First-principles data

- HfSiO4 [I41/amd], Al on Si's site next to F on O's site, charge 0, atom: Al with 3 O at 1.70 Å and 1 F at 1.76 Å, part of the defect: r²SCAN ground-state q_Bader(Al) 2.47 e
- amorphous Si2N2O with one added Al atom, charge: +1, configurational average over supercells: r²SCAN (remark: a learned potential made the glass; the guest binds to a flaw of the glass in some cells) Bader charge on the aluminum (Al) atom before migration 2.58 e, M_tot at the migration IS 0.0 μ_B, distance from Al to its nearest atom at the start of migration 1.79 angstrom, glass strain energy at the initial minimum of the migration path 7.85 eV